First-principles data

* PtSi (100) grown on AlN (0001)B, fit 3: r²SCAN+rVV10 (remark: this method failed a lab check: work of separation) ideal work of separation (W_sep) 2.68 J/m^2
* Fm-3m NaF(100) on Pmn21 AgCu2PS4(110): r²SCAN+rVV10 ideal work of separation (W_sep) 0.231 J/m^2, shortest interfacial contact distance 2.57 Å, interface dipole barrier -0.503 eV
* InSb (100) grown on BaHBr (001): r²SCAN+rVV10 ideal work of separation (W_sep) 0.456 J/m^2, shortest interfacial contact distance 3.18 Å, interface dipole barrier 0.119 eV
* Zn₂SnO₄ (001) [spinel (100)] grown on BaSnO₃ (110), fit 2: r²SCAN+rVV10 ideal work of separation (W_sep) 1.45 J/m^2, shortest interfacial contact distance 2.06 Å, interface dipole barrier 0.0536 eV